[DFT (r2SCAN)] intergranular diffusion of Mo along the Σ5 (210)[001] symmetrical tilt boundary in fcc Ir (remark: this method missed its lab check): segregation energy from its most stable site in bulk Ir (negative if bound) = -0.09 eV